Simulation summary

rhombohedral AgInSe2 (space group R-3m, no. 166), Bi_Se defect, 12.5% Bi doping by DFT-HSE06 => mean density of states in a window of roughly ±0.4 eV centred on E_F 0.260 states/eV per atom
orthorhombic La3Bi2Te (space group Immm, no. 71), H_i^0 defect, 30-atom supercell, referenced to the pure elements by DFT-HSE06 (remark: doubtful: it includes the strain energy of another functional's geometry) => ΔE_f 0.19 eV
rhombohedral MgSc2O (space group R3m, no. 160), (11-20) surface, 4.8 Å thick film by DFT-r2SCAN => work function Φ 3.25 eV
tetragonal Sr2MgIr4Sb3 (space group P-4m2, no. 115), Sn_Sb defect (5-fold site), 1 out of 12 by r2SCAN-L => ΔE_sub 0.10 eV
tetragonal Ti2Pt2NiCuZn2 (space group P-4m2, no. 115), V_Zn^0 defect, simulation box of 32 atoms by DFT-PBEsol => mean density of states in a window of roughly ±0.4 eV centred on E_F 0.737 states/eV per atom
monoclinic KSnFI2 (space group P21/m, no. 11), nanosheet, 1-layer by HISS => calculated band-gap energy 3.67 eV
cubic BaSi2, Ge_Si defect, 1 out of 32 by mBEEF (remark: doubtful: it includes the strain energy of another functional's geometry) => ΔE_sub -0.17 eV
trigonal V3WAl2C2 (space group P3m1, no. 156) by DFT-r2SCAN => a 2.921 angstrom, c-axis lattice parameter 13.21 angstrom
hexagonal ScPtSn (space group P63mc, no. 186), (10-10) surface, 7.8 Å thick film by DFT-PBEsol => γ_surf 1.78 J/m²
trigonal MgZrSb2 (space group P-3m1, no. 164) by PET-OMat-S (machine-learned potential) (remark: without LO-TO splitting) => highest Γ-point phonon frequency 237 cm^-1
trigonal ScAgTe2 (space group P-3m1, no. 164), (10-10) surface, 10.8 Å thick film by PET-OMAD-S (machine-learned potential) => γ_surf 0.50 J/m²
AuGaTe3 (space group P-1), (010) surface, 12.8 Å film by DFT-PBEsol => E_vac − E_CBM 4.60 eV
orthorhombic Sc2In2GaN5 (space group Immm, no. 71) by DFT-PBEsol => calculated largest E_g near the Fermi energy 0.934 eV, calculated energy separation between the highest filled and lowest empty states 0.934 eV
Y8Si3Ge5O28 (space group P1) by DFT-r2SCAN (remark: doubtful: the cell isn't fully relaxed) => m_h* (harmonic average over directions) 4.829 mₑ, shear modulus (VRH average) 63.17 GPa, polycrystalline Young's modulus (Hill) 166.2 GPa, excess enthalpy over a mechanical mixture of P43212 Y2Ge2O7 and P43212 Y2Si2O7 1.820 meV/atom, Poisson's ratio from the Hill-averaged bulk and shear moduli 0.315, polycrystalline longitudinal elastic wave velocity v_l 7.013 km/s
orthorhombic LaCuIn2 (space group Cmcm, no. 63), (001) surface, 10.9 Å thick film by DFT-r2SCAN => nearest-neighbor distance averaged over all atoms 2.839 angstrom, separation of the film's two opposite outermost atomic planes 10.13 angstrom, shortest interatomic distance 2.676 angstrom
ε-W2C, Sb_W defect, 1 out of 18 by DFT-PBEsol => mean density of states in a window of roughly ±0.4 eV centred on E_F 0.519 states/eV per atom
cubic TiNb2Mo (space group Fm-3m, no. 225), (110) surface, 4.5 Å thick film by DFT-r2SCAN => γ_surf 2.25 J/m²
orthorhombic CdHg2SSe2 (space group Cmc21, no. 36) by PET-OMAD-S (machine-learned potential) => shear modulus (VRH average) 13.79 GPa, polycrystalline Young's modulus (Hill) 38.07 GPa, Poisson's ratio from the Hill-averaged bulk and shear moduli 0.380, polycrystalline longitudinal elastic wave velocity v_l 3.167 km/s, polycrystalline shear wave velocity 1.392 km/s, Debye temperature (elastic) 155.3 K
Y2Sc2GaN5 (space group R-3m), In substituting for Sc, 1 in 6 by DFT-HSE06 => calculated largest E_g near the Fermi energy 1.536 eV, calculated energy separation between the highest filled and lowest empty states 1.536 eV
monoclinic Cd4Hg3ZnS8 (space group Pm, no. 6) by DFT-r2SCAN => a 10.10 angstrom, b 4.115 angstrom, c-axis lattice parameter 10.11 angstrom
orthorhombic TiVO4 (space group Pmma, no. 51), (100) surface, 7.6 Å thick film by DFT-HSE06 (remark: doubtful: the run may have ended in a false, metastable or unconverged electronic or spin state) => mean density of states in a window of roughly ±0.2 eV centred on E_F 0.078 states/eV per atom, maximum atom-resolved spin moment 1.207 μ_B
monoclinic HfSi2O6 (space group C2/c, no. 15), Si_Hf^0 defect, 36-atom supercell, referenced to the pure elements by r2SCAN+rVV10 => ΔE_f 4.49 eV
rhombohedral Mg3Y4Bi (space group R-3m, no. 166) by PET-OMAD-S (machine-learned potential) => bulk modulus B_0 46 GPa
cubic UNi4Zn (space group F-43m, no. 216), Lu_U defect, 1 out of 4 by DFT-PBEsol => ΔE_sub -1.18 eV
orthorhombic Sr6IrRh (space group Amm2, no. 38), C_i^0 defect, 24-atom supercell, referenced to the pure elements by DFT-PBEsol (remark: doubtful) => ΔE_f 0.94 eV
rhombohedral CsZnCdBO3Cl2 (space group R3, no. 146) by DFT-PBEsol => shear modulus (VRH average) 10.33 GPa, polycrystalline Young's modulus (Hill) 27.78 GPa, highest phonon frequency at q = 0 for the cell used in the calculation 1234 cm^-1, excess enthalpy over a mechanical mixture of R32 CsZn2BO3Cl2 and R32 CsCd2BO3Cl2 -1.155 meV/atom, Poisson's ratio from the Hill-averaged bulk and shear moduli 0.344, polycrystalline longitudinal elastic wave velocity v_l 3.614 km/s
cubic AuSnSb (space group F-43m, no. 216), Sn_Au^0 defect, simulation box of 24 atoms by DFT-HSE06 => mean density of states in a window of roughly ±0.4 eV centred on E_F 0.301 states/eV per atom
trigonal Nb3V8Al (space group P3m1, no. 156), Al_Nb^0 defect (next to 1 Al, 3 Nb and 12 V), 36-atom supercell, referenced to the pure elements by r2SCAN+SOC (remark: doubtful: it includes the strain energy of another functional's geometry) => ΔE_f 0.36 eV
tetragonal SrNi2Ge2 (space group I4/mmm, no. 139) by PBEsol+DMFT => largest paramagnetic-state d-shell local moment at long times 0.069 μ_B, largest instantaneous d-shell moment m_inst 0.980 μ_B, quasiparticle mass enhancement 1/Z 1.210
RuOs2P12 (space group P-1) by DFT (LDA) (remark: doubtful) => m_h* (harmonic average over directions) 0.541 mₑ
monoclinic Ga8P2As3Sb3 (space group Pm, no. 6), Ge_Ga defect (site 1 of 8), 1 out of 16 by DFT-HSE06 (remark: doubtful) => ΔE_sub 1.55 eV
trigonal Hf5TaC4N2 (space group P-3m1, no. 164), Na_Hf defect (site 3 of 3), 1 out of 15 by PET-OMAD-S (machine-learned potential) => ΔE_sub 4.25 eV